| Crystal | Case | Method | Remark | Result |
|---|---|---|---|---|
| La-doped polar orthorhombic HfO2 (Pca2₁) with La on 12.5% of cation sites and charge-compensating vacancies on 3.12% of O sites | stress-free, one Hf28La4O62 SQS, most favourable unconstrained ferroelectric reversal path identified in a cell of 32 f.u. | r2SCAN+rVV10 | - | transition-state volume per cation 34.69 Å³; calculated bandgap energy (at the transition state) 3.89 eV |
| calcium-doped HfO2, monoclinic P21/c polymorph, 3.12% cation-site substitution, 1.56% of O sites vacant as compensation | in-plane lattice fixed to the polar phase's (111) plane at -1% biaxial strain, most stable orientation of this phase, one Hf31CaO63 special quasirandom structure | r2SCAN+rVV10 | the monoclinic phase is strongly distorted | volume per cation site 34.61 Å³; average biaxial film stress σf (compressive negative) -0.3 GPa |
| Mg-doped polar orthorhombic ZrO2 (Pca2₁) with Mg on 3.12% of cation sites and charge-compensating vacancies on 1.56% of O sites | (111) film, -1% biaxial strain, Zr31MgO63 SQS cell, homogeneous polarization switching via Pbcm with O crossing the cation planes | r2SCAN+rVV10 | - | transition-state volume per cation 33.01 Å³; calculated bandgap energy (at the transition state) 3.81 eV |
| cation-deficient wurtzite Al0.67Sc0.33N with 2.08% of cation sites vacant to compensate Si on 6.25% of cation sites | unstressed, one Al28Sc16Si3N48 SQS, uniform polarity inversion across the flat-layer hexagonal state | r2SCAN+rVV10 | - | transition-state volume per cation 21.75 Å³; ratio of lattice constants c/a at the transition state 1.280; calculated bandgap energy (at the transition state) 1.88 eV |
| ZrO2 in the polar orthorhombic Pca2_1 structure with Y replacing 6.25% of the cations and O vacancies on 1.56% (compensating) and 1.56% (uncompensated) of the O sites | no applied stress, Zr30Y2O62 quasirandom supercell (one configuration), homogeneous reversal via polar-spacer layer interchange | r2SCAN+rVV10 | - | transition-state volume per cation 34.17 Å³; calculated bandgap energy (at the transition state) 1.29 eV |
| wurtzite GaN doped with 33.3% Y on the cation sites | (0001) film, equibiaxial strain -3%, one SQS realization (Ga32Y16N48), lowest unconstrained path found for polarization switching in 48 f.u. | r2SCAN+rVV10 | - | transition-state volume per cation 26.64 Å³; ratio of lattice constants c/a at the transition state 1.719; calculated bandgap energy (at the transition state) 2.25 eV |
| P42/nmc Hf0.5Zr0.5O2 containing 3.12 cation% Al, 3.12 cation% Ga and compensating vacancies on 1.56% of O sites | fully relaxed, single Hf15Zr15AlGaO63 SQS | r2SCAN+rVV10 | - | volume per cation site 33.12 Å³ |
| polar orthorhombic HfO2 (Pca2₁) with N on 9.38% of anion sites, charge-compensated by vacancies on 4.69% of O sites | supercell of Hf32O55N6, σij = 0 for all components | r2SCAN+rVV10 | - | volume per cation site 33.28 Å³; d_polar, anion average, referenced to fluorite sites 0.217 angstrom |